Calculated properties

r2SCAN gives an O atom (bonded to 2 In and 1 Ga; to 2 In, 1 Ga and 1 Zn without the defect; 3.51 Å from the defect) at interstitial H (charge +1; as a hydroxyl; nearest metals Ga at 2.6 Å, Zn at 2.7 Å, In at 2.7 Å, In at 3.0 Å and In at 3.0 Å) in amorphous InGaZnO4 cooled from the melt at 270 K/ps (remark: such values missed their lab check; a learned potential made the glass; includes a lasting rearrangement of the glass) a C_Q(¹⁷O) of 4.15 MHz and an electric-field-gradient (EFG) asymmetry η of 0.23.